At the PET-OMat-S (machine-learned potential) level, Ge1 V5 (#65) (remark: without LO-TO splitting) shows a top zone-centre optical mode of 311 cm⁻¹.